Calculated properties

Bi3Ir3O14RhZr (R-3m, No. 166) / r2SCAN / G 96 GPa / Young's modulus 251 GPa
Zr8O3N2 (C2/m) / r2SCAN / G 104 GPa / Young's modulus 262 GPa
Co2Ge3Mn2Sr (P4mm, No. 99) / r2SCAN / G 40 GPa / Young's modulus 102 GPa
MgBeSi (F-43m) / r2SCAN / G 60 GPa / Young's modulus 145 GPa
Co9MnSi2Tm5Zr (P3m1, No. 156) / r2SCAN / G 61 GPa / Young's modulus 157 GPa
Fe3VO7 (R3) / r²SCAN+U / G 28 GPa / Young's modulus 76 GPa
Sc3ZrCo3Pd4Sn4 (R3m) / PBEsol / G 47 GPa / Young's modulus 126 GPa
Ca5Nb3O12 (P2_1/c, No. 14) / r2SCAN / G 80 GPa / Young's modulus 205 GPa
Pd9Te8 (Fm-3m) / r2SCAN / G 15 GPa / Young's modulus 43 GPa
MnVO4 (Cm) / r²SCAN+U / G 53 GPa / Young's modulus 136 GPa
Mn2NbNi3O8 (C2/m, No. 12) / r²SCAN+U / G 43 GPa / Young's modulus 119 GPa
Cu3Y2 (Cmcm, No. 63) / r2SCAN / G 17.3 GPa / Young's modulus 48.3 GPa